| Crystal | System | Functional | Remark | Isotropic part of the ¹⁷O hyperfine tensor [MHz] | ¹⁷O dipolar hyperfine coupling T (A∥ = a_iso + 2T) [MHz] | CQ(¹⁷O) [MHz] | Site spin magnetisation (Voronoi-cell integration) [electrons] |
|---|---|---|---|---|---|---|---|
| low quartz (silicon dioxide) | arsenic dopant on a silicon site complexed with a carbon dopant on a silicon site, charge 0, spin 1/2, about C1 symmetry, nucleus: O with 1 Si at 1.62 Å and 1 As at 1.81 Å, 1.81 Å from the atom with the most spin | DD-PBE0 on HSE06 geometries | this charge is never the stable one | -128 | -36.0 | -6.94 | 0.204 |